Simulation summary

SOCl2 on 1 ML fcc-site H preadsorbed on Ru(0001), molecularly adsorbed at 0.99 per nm² by vdW-DF2 (remark: not checked against measurements) -> Ead (negative values indicate attraction to the surface) -0.35 eV
AlClI2 adsorbate on Al3Ti(110), Al-terminated by r2SCAN+rVV10//rev-vdW-DF2 (remark: the same calculation in rev-vdW-DF2 missed its lab check; some starts fell apart, so it may be short-lived) -> adsorption energy, with more negative values meaning stronger binding -2.38 eV, E_f (vs. Al(s), HCl(g), HI(g), H2(g)) -5.31 eV
hexafluorobutadiene adsorbed on bare anatase TiO2(101), molecularly adsorbed at 0.86 per nm² by HSE06-D3//r2SCAN+rVV10 (remark: not checked against measurements; at best metastable, as a reacted form is lower in r2SCAN+rVV10) -> Ead (negative values indicate attraction to the surface) -0.72 eV
W(110) with adsorbed SiH3Cl by r2SCAN+rVV10//rev-vdW-DF2 (remark: the same calculation in rev-vdW-DF2 missed its lab check; some starts fell apart, so it may be short-lived) -> adsorption energy, with more negative values meaning stronger binding -3.22 eV, formation energy (gas-phase references: SiH4, HCl, H2) -4.01 eV